HSE06 on r²SCAN+rVV10 geometries run on antipolar Pbca-HfO2 with 3.12% of the host cations replaced by silicon and 3.12% by titanium, unstressed, disorder represented by a single Hf30SiTiO64 quasirandom cell (remark: not checked against measurements) finished: energy relative to the polar o-phase (Pca2_1) = 5.2 meV per formula unit
HSE06 on r²SCAN+rVV10 geometries run on tetragonal (P42/nmc) Hf0.75Zr0.25O2 with Ba on 6.25% of the cation sites and compensating vacancies on 3.12% of the O sites, stress-free, one quasi-random Hf23Zr7Ba2O62 cell (remark: the same calculation in r2SCAN+rVV10 missed its lab check; the tetragonal cell is distorted, and is tetragonal only on average) finished: energy relative to the polar o-phase (Pca2_1) = -5.5 meV per formula unit
r2SCAN meta-GGA run on antipolar Pbca-HfO2 with 6.25% of the host cations replaced by aluminum and 6.25% by vanadium, unstressed, disorder represented by a single Hf28Al2V2O64 quasirandom cell (remark: not checked against measurements) finished: energy relative to the polar o-phase (Pca2_1) = 25.4 meV per formula unit
r2SCAN meta-GGA run on monoclinic HfO2, space group P21/c, with Ca on 6.25% and Nb on 12.5% of cation sites, unstressed, disorder represented by a single Hf26Nb4Ca2O64 quasirandom cell (remark: not checked against measurements) finished: energy relative to the polar o-phase (Pca2_1) = -74.9 meV per formula unit
r2SCAN meta-GGA run on Sc/Mo co-doped orthorhombic Pbcn HfO2 with 12.5% Sc and 6.25% Mo on the cation sites, unstressed, disorder represented by a single Hf26Sc4Mo2O64 quasirandom cell (remark: not checked against measurements) finished: energy relative to the polar o-phase (Pca2_1) = -5.6 meV per formula unit
DFT-LDA run on tetragonal (P42/nmc) phase of ZrO2 with cation-site V on 12.5% of cation sites and anion-site N on 6.25% of anion sites, unstressed, disorder represented by a single Zr28V4O60N4 quasirandom cell (remark: the same calculation in r2SCAN+rVV10 missed its lab check; the polar phase is strongly distorted; a more distorted form of the stress-free polar phase is lower; the tetragonal cell is distorted, and is tetragonal only on average) finished: energy relative to the polar o-phase (Pca2_1) = -23.8 meV per formula unit
GGA-PBEsol run on monoclinic (P21/c) ZrO2 with S on 3.12% of the anion sites, stress-free, Zr32O62S2 cell (remark: not checked against measurements) finished: energy relative to the polar o-phase (Pca2_1) = -57.8 meV per formula unit
HSE06 on r²SCAN+rVV10 geometries run on antipolar orthorhombic (Pbca) HfO2 with Se on 3.12% of the anion sites, unstrained Hf32O62Se2 supercell (remark: not checked against measurements) finished: energy relative to the polar o-phase (Pca2_1) = -19.6 meV per formula unit
DFT-LDA run on t-phase ZrO2 (P42/nmc) with 6.25% K (cation-site basis) and 4.69% compensating O vacancies (O-site basis), unstressed, disorder represented by a single Zr30K2O61 quasirandom cell (remark: the same calculation in r2SCAN+rVV10 missed its lab check; a more distorted form of the stress-free polar phase is lower; the tetragonal cell is distorted, and is tetragonal only on average; nearer to cubic than to tetragonal) finished: energy relative to the polar o-phase (Pca2_1) = -72.1 meV per formula unit
r²SCAN+rVV10 run on monoclinic (P21/c) Hf0.5Zr0.5O2 with Si on 3.12% of the cation sites and Ce on 3.12% of the cation sites, stress-free, one quasi-random Hf15Zr15SiCeO64 cell (remark: not checked against measurements) finished: energy relative to the polar o-phase (Pca2_1) = -25.8 meV per formula unit
r²SCAN+rVV10 run on monoclinic HfO2, space group P21/c, with Y on 6.25% and W on 3.12% of cation sites, unstressed, disorder represented by a single Hf29Y2WO64 quasirandom cell (remark: not checked against measurements) finished: energy relative to the polar o-phase (Pca2_1) = -35.5 meV per formula unit
r2SCAN meta-GGA run on tetragonal (P42/nmc) Hf0.75Zr0.25O2 with Sr on 6.25% of the cation sites and compensating vacancies on 3.12% of the O sites, stress-free, one quasi-random Hf23Zr7Sr2O62 cell (remark: the same calculation in r2SCAN+rVV10 missed its lab check; the tetragonal cell is distorted, and is tetragonal only on average) finished: energy relative to the polar o-phase (Pca2_1) = -15.0 meV per formula unit
DFT-LDA run on P42/nmc-phase ZrO2 with 6.25% La and 6.25% Sc cation substitution, compensated by vacancies on 3.12% of the O sites, unstressed, disorder represented by a single Zr28La2Sc2O62 quasirandom cell (remark: the same calculation in r2SCAN+rVV10 missed its lab check; a more distorted form of the stress-free polar phase is lower; the tetragonal cell is distorted, and is tetragonal only on average) finished: energy relative to the polar o-phase (Pca2_1) = -39.2 meV per formula unit
GGA-PBEsol run on P21/c-phase Hf0.5Zr0.5O2 with 6.25% of the cation sites taken by Al and 3.12% of the anion sites taken by Cl, unstressed, disorder represented by a single Hf15Zr15Al2O62Cl2 quasirandom cell (remark: not checked against measurements) finished: energy relative to the polar o-phase (Pca2_1) = -51.4 meV per formula unit
r²SCAN+rVV10 run on monoclinic (P21/c) Hf0.5Zr0.5O2 with Ca on 3.12% of the cation sites and W on 3.12% of the cation sites, stress-free, one quasi-random Hf15Zr15CaWO64 cell (remark: not checked against measurements) finished: energy relative to the polar o-phase (Pca2_1) = -33.0 meV per formula unit
HSE06 on r²SCAN+rVV10 geometries run on antipolar Pbca-HfO2 with 6.25% of the host cations replaced by scandium and 6.25% by vanadium, unstressed, disorder represented by a single Hf28Sc2V2O64 quasirandom cell (remark: not checked against measurements) finished: energy relative to the polar o-phase (Pca2_1) = 9.4 meV per formula unit